Calculated properties

When Ni grain-boundary diffusion in fcc Al along the Σ5 (310)[001] symmetric tilt boundary is calculated with r²SCAN (remark: this method missed its lab check), the migration energy of the Ni–vacancy pair on Al sites along [001] is 0.97 eV, the migration energy of the Ni–vacancy pair on Al sites along [1-30] is 1.27 eV, the nickel interstitial or interstitialcy migration barrier in the [001] direction is 1.01 eV and the nickel interstitial or interstitialcy migration barrier in the [1-30] direction is 1.62 eV.